According to HSE06, In5P4As in R-3m (remark: doubtful: it includes the strain energy of another functional's geometry) has a formation energy from the elements of -0.03 eV per atom.

At the r2SCAN level, PtSnMoS$_{6}$ in P3m1 (using the PtSnMoSe$_{6}$ cell parameters) shows a DOS near E$_{F}$ (about ±0.2 eV) of 0.311 states/eV per atom.

At the MACE-MPA-0 (machine-learned potential) level, TaRu$_{2}$Al$_{5}$ in I4/mmm shows an atomic volume of 15.0 Å^3/atom.

According to rev-vdW-DF2, Ga2Bi2Se5 in P-3m1 has an atomic volume of 25.4 Å^3/atom.